First-principles data

Na3ScBr6 in P-31c; r2SCAN; mass per unit volume 3.29 g/cm3; formation energy with respect to competing phases 6 meV/atom; cohesive energy (E_coh) 3.39 eV atom⁻¹
Zn2(HPO3)2·5H2O in No. 2; r2SCAN; mass per unit volume 2.38 g/cm3; formation energy with respect to competing phases 9 meV/atom; cohesive energy (E_coh) 3.91 eV atom⁻¹
Tl4GeO4 in I-4; r2SCAN; mass per unit volume 7.85 g/cm3; formation energy with respect to competing phases 45 meV/atom; cohesive energy (E_coh) 3.71 eV atom⁻¹
TiMo2Al in No. 225; r2SCAN; mass per unit volume 7.19 g/cm3; formation energy with respect to competing phases 336 meV/atom; cohesive energy (E_coh) 4.86 eV atom⁻¹; DOS at EF 1.43 per eV per atom
YMgPd in P-62m; r2SCAN; mass per unit volume 5.61 g/cm3; formation energy with respect to competing phases -18 meV/atom; cohesive energy (E_coh) 4.00 eV atom⁻¹; DOS at EF 0.83 per eV per atom
ordered In0.5Ga0.5Cl3 in No. 149; r2SCAN+rVV10; mass per unit volume 3.33 g/cm3; formation energy with respect to competing phases 7 meV/atom; cohesive energy (E_coh) 3.10 eV atom⁻¹
Rb2(IO3)(NO3) in Pmn21; r2SCAN+rVV10; mass per unit volume 3.99 g/cm3; cohesive energy (E_coh) 3.57 eV atom⁻¹
HfTiCCl2 in No. 164; r2SCAN+rVV10; mass per unit volume 6.20 g/cm3; formation energy with respect to competing phases 15 meV/atom; cohesive energy (E_coh) 6.07 eV atom⁻¹; DOS at EF 0.25 per eV per atom
Y2CuSi3 in No. 44; r2SCAN; mass per unit volume 4.82 g/cm3; formation energy with respect to competing phases 25 meV/atom; cohesive energy (E_coh) 5.13 eV atom⁻¹; DOS at EF 0.33 per eV per atom
WOBr3 (tungsten(V) oxytribromide) in No. 12; r2SCAN+rVV10; mass per unit volume 5.62 g/cm3; cohesive energy (E_coh) 4.21 eV atom⁻¹; vs measured: WOBr3 (phase not stated): density = 5.87 g/cm³
Li2HgOCl2 in No. 36; r2SCAN+rVV10; mass per unit volume 4.46 g/cm3; formation energy with respect to competing phases -10 meV/atom; cohesive energy (E_coh) 3.15 eV atom⁻¹
MgIn2SnP4 in No. 82; r2SCAN+rVV10; mass per unit volume 4.11 g/cm3; formation energy with respect to competing phases 5 meV/atom; cohesive energy (E_coh) 3.47 eV atom⁻¹